First-principles data

Task: estimate the r²SCAN with a full core hole result for an O atom (neighbours Ga at 1.82 Å (which has 4 O), In at 2.12 Å (6 O), In at 2.20 Å (6 O)) in amorphous oxide of In and Ga in the atomic ratio 1:5 (defect-free, melt-quenched sample 7, broadened by 1 eV, energy scale aligned to the experimental peak of ZnO) (remark: not checked against measurements; a learned potential made the glass).
Answer: peak cross-section of the O K-edge absorption (1st of 4 peaks) 1.14 Mb, peak cross-section of the O K-edge absorption (2nd of 4 peaks) 0.96 Mb, peak cross-section of the O K-edge absorption (3rd of 4 peaks) 0.73 Mb and peak cross-section of the O K-edge absorption (4th of 4 peaks) 0.43 Mb

Q: What does r²SCAN with half a core hole give for an O atom (neighbours Ga at 1.90 Å (which has 4 O), Zn at 1.98 Å (4 O), Zn at 2.05 Å (4 O), Zn at 2.10 Å (4 O); 1.75 Å from the defect) at an O vacancy (charge +2; the missing O was bonded to 2 Ga and 2 Zn; nearest metals Ga at 1.8 Å, Zn at 2.3 Å, Zn at 2.6 Å, Ga at 2.6 Å and Zn at 3.0 Å) in amorphous Ga-Zn oxide (Ga:Zn = 2:1) (1 eV broadening, energy scale calibrated to ZnO's measured peak) (remark: not checked against measurements; a learned potential made the glass; includes a lasting rearrangement of the glass)?
A: The peak cross-section of the O K-edge absorption (1st of 3 peaks) is 0.95 Mb, the peak cross-section of the O K-edge absorption (2nd of 3 peaks) is 1.24 Mb and the peak cross-section of the O K-edge absorption (3rd of 3 peaks) is 0.67 Mb.